PBE predicts that C14 Laves phase TiFe2 [P63/mmc] has a density of 6.93 g/cm³, an energy above competing phases of 9 meV/atom, a cohesive energy of 5.33 eV/atom and a states at Fermi level of 1.09 per eV per atom.
r²SCAN predicts that MgZnSn [F-43m] has a calculated band gap of 0.00 eV.
r²SCAN predicts that PaAu2 [P6/mmm] has a formation energy of -0.59 eV/atom.
a test of r²SCAN's magnetic order (no splitting calculated) gives BaCu2O3 [P41212] a mean altermagnetic splitting in HSE06 of 0.000 eV.
r²SCAN gives SrZnOS [P63mc] a density of 4.35 g/cm³ and an energy above competing phases of -6 meV/atom.
the Bethe-Salpeter equation (on r²SCAN's bands) gives rock-salt barium sulphide a binding energy of the lowest singlet exciton by the Bethe-Salpeter equation of 0.286 eV, a height of the first bright exciton above the lowest singlet of 20 meV, a total oscillator strength of the first bright exciton of 1.87 per nm³, a best-polarised oscillator strength of the first bright exciton of 1.9 per nm³ and a height of the lowest singlet exciton above the lowest triplet of 41.7 meV.
r²SCAN predicts that LaEu2Pd4As4 [Pmmm] has a formation energy of -1.09 eV/atom.
PBEsol+U+V predicts that Na3TaO4 (sodium orthotantalate) [P2/c] (element: Ta) has a mean U by linear response of 3.18 eV, a mean V to the ligands by linear response of 0.84 eV and a d share of the valence-band top by PBEsol+U+V of 0.0 %.
r²SCAN predicts that NaMn2AsO [P4mm] has a largest atomic moment of 3.70 μB, a magnetisation of 0.00 T, a size of the spin polarisation at Fermi level of 0.0 % and a lead of parallel spins over the best other order of -403.4 meV per magnetic atom.
r²SCAN+rVV10 predicts that NiCr(CN2)2 [Pnnm] has a formation energy of -0.14 eV/atom.
PBE predicts that LiPd [P-6m2] has a density of 6.67 g/cm³, an energy above competing phases of -106 meV/atom, a cohesive energy of 3.10 eV/atom and a states at Fermi level of 0.31 per eV per atom.
r²SCAN+rVV10 gives KFeTe2 [I-4m2] a formation energy of -0.54 eV/atom.
r²SCAN+rVV10 gives Mg4Os2Be [I4/mmm] a volume of 18.5 Å³/atom.
r²SCAN gives MnCoAs [Pnma] a density of 7.48 g/cm³, an energy above competing phases of 82 meV/atom, a cohesive energy of 3.86 eV/atom and a states at Fermi level of 0.65 per eV per atom.
PBE predicts that Li4SbO5 [P-1] has a density of 3.96 g/cm³, an energy above competing phases of 79 meV/atom, a cohesive energy of 4.15 eV/atom and a states at Fermi level of 0.41 per eV per atom.
r²SCAN predicts that Na3FeP2 [Ibam] has a formation energy of -0.47 eV/atom.